Computed values

tetragonal PdAuAg₆ (P4/mmm, #123), -0.8% biaxial strain in the (001) plane; LAK; calculated E_g: 0.00 eV
2H-WSe2 (P63/mmc), -1.5% biaxial strain in the (0001) plane; GW (G0W0@PBE); calculated E_g: 1.26 eV; vs lab value: unstrained WSe2 (2H, P63/mmc): band gap 1.2 eV (bulk, indirect)
cubic La₂CoSnO₆ (Fm-3m, #225), at 2.5 GPa; HSE06; calculated E_g: 0.00 eV
trigonal Ge₃Si₂C (P3m1, #156); PBE; calculated E_g: 0.00 eV
α-germanium telluride; LDA; calculated E_g: 0.49 eV; vs lab value: optical gap 0.5 eV
orthorhombic NbWMo (Fmm2, #42), +1.2% biaxial strain in the (001) plane; PBEsol; calculated E_g: 0.00 eV
cubic LaAlO3 (Pm-3m), at 3 GPa; GW (G0W0@PBE); calculated E_g: 4.85 eV; vs lab value: LaAlO3 (amorphous) at ambient pressure: band gap 5.6 eV
KNa2AgO2 (I4mm); PBE; calculated E_g: 1.63 eV
K2NiF4 (I4/mmm); vdW-DF-cx (remark: not the ground state); calculated E_g: 0.49 eV
zirconium diselenide, 2D slab; HSEsol; calculated E_g: 0.99 eV
orthorhombic B₃P₂As (Cmc2₁, #36); LDA; calculated E_g: 0.96 eV
hexagonal Y₂OTe₂ (P-6m2, #187), +2% uniaxial strain along [0001]; HSE06; calculated E_g: 1.10 eV